Calculated properties

ordered MoSSe$_{0.5}$Te$_{0.5}$ (space group Pm, #6) was studied in PBE+D3(BJ), where its orientationally averaged effective hole mass (harmonic average) equals 3.111 mₑ. Zn7S4Se3 (space group R3m) (+1.6% biaxial strain in the (0001) plane) was studied in PBEsol, where its orientationally averaged effective hole mass (harmonic average) equals 0.352 mₑ, its strain energy equals 4.282 meV per atom and its avg. in-plane stress (+ = tension) equals 2.211 GPa. Within LDA, ordered Cd$_{0.4}$Zn$_{0.6}$Te (space group R3m, #160) is found to have an orientationally averaged effective hole mass (harmonic average) of 0.192 mₑ. quartz-type GeO$_2$ was studied in mBJ (remark: doubtful), where its orientationally averaged effective hole mass (harmonic average) equals 5.210 mₑ. TiSiO4 (space group P-6m2) was studied in r2SCAN (remark: doubtful), where its orientationally averaged effective hole mass (harmonic average) equals 1.707 mₑ. SrPbHf$_2$O$_6$ (space group P4/mmm, #123) was studied in PBEsol (remark: doubtful), where its orientationally averaged effective hole mass (harmonic average) equals 1.504 mₑ. Within PBEsol, Cs$_2$CuScCl$_6$ (space group P$\bar{3}$m1, #164) (-1.5% biaxial strain in the (11-20) plane, other dimensions held) (remark: doubtful) is found to have an orientationally averaged effective hole mass (harmonic average) of 5.089 mₑ. Within rSCAN, ordered Ba$_{0.5}$Ca$_{0.5}$TiO$_3$ (space group Amm2, #38) (-1.5% biaxial strain in the (001) plane) is found to have an orientationally averaged effective hole mass (harmonic average) of 1.290 mₑ. Within r2SCAN, tetragonal Mg$_2$TiO$_4$ (-4.5% biaxial strain in the (001) plane, other dimensions held) is found to have an orientationally averaged effective hole mass (harmonic average) of 1.803 mₑ. 6H-ZnSe (-1.5% uniaxial strain along [1-100]) was studied in r2SCAN, where its orientationally averaged effective hole mass (harmonic average) equals 0.320 mₑ. As measured, unstrained ZnSe (F-43m) has a hole mass of 0.6 m_e (density-of-states). BaCaMn2O6 (space group P-6m2) (on the lattice of BaSrMn2O6) was studied in PBE (remark: doubtful: the gap is so narrow that the bands may be inverted), where its orientationally averaged effective hole mass (harmonic average) equals 2.969 mₑ. Within revPBE, Na2TaNbO6 (space group R3) (remark: doubtful) is found to have an orientationally averaged effective hole mass (harmonic average) of 4.445 mₑ. CsCNS (space group Pnma, #62) was studied in PBEsol, where its orientationally averaged effective hole mass (harmonic average) equals 4.346 mₑ. Within PBE, ordered In$_{0.5}$Ga$_{0.25}$Al$_{0.25}$N (space group P3m1, #156) (+1% biaxial strain in the (11-20) plane) is found to have an orientationally averaged effective hole mass (harmonic average) of 0.209 mₑ, a strain energy of 2.322 meV per atom and an avg. in-plane stress (+ = tension) of 2.846 GPa. Within LDA, ordered AlTa$_{0.5}$Nb$_{0.5}$O$_4$ (space group Cm, #8) (remark: doubtful) is found to have an orientationally averaged effective hole mass (harmonic average) of 1.285 mₑ. HfSn$_3$O$_8$ (space group Pmmm, #47) was studied in rev-vdW-DF2, where its orientationally averaged effective hole mass (harmonic average) equals 1.662 mₑ. InAl2GaPAs3 (space group Pm) (+1% biaxial strain in the (001) plane) was studied in PBEsol (remark: doubtful), where its orientationally averaged effective hole mass (harmonic average) equals 0.159 mₑ. Within PBE, Sr2TiPbO6 (space group Amm2) (at 3 GPa) is found to have an orientationally averaged effective hole mass (harmonic average) of 1.308 mₑ. Within optB86b-vdW, ordered SnS$_{0.5}$Se$_{0.25}$Te$_{0.25}$ (space group Pm, #6) is found to have an orientationally averaged effective hole mass (harmonic average) of 0.557 mₑ. Within PBEsol+U, rutile SnO2 (space group P42/mnm) is found to have an orientationally averaged effective hole mass (harmonic average) of 1.383 mₑ. ordered WS$_{1.5}$Se$_{0.5}$ (space group Cm, #8) (at 4 GPa) was studied in GFN1-xTB (tight binding), where its orientationally averaged effective hole mass (harmonic average) equals 0.506 mₑ. Within PBE+D3(BJ), ordered In$_{0.5}$Ga$_{1.5}$O$_3$ (space group Cm, #8) (+4.5% biaxial strain in the (001) plane) (remark: doubtful) is found to have an orientationally averaged effective hole mass (harmonic average) of 1.430 mₑ. ordered Ge$_{0.625}$Si$_{0.375}$ (space group R3m, #160) (+2.25% uniaxial strain along [0001], other dimensions held) was studied in GFN1-xTB (tight binding) (remark: doubtful: the gap is so narrow that the bands may be inverted), where its orientationally averaged effective hole mass (harmonic average) equals 0.131 mₑ. Within PBE, Pb$_2$SnTiO$_6$ (space group Pmm2, #25) is found to have an orientationally averaged effective hole mass (harmonic average) of 0.623 mₑ.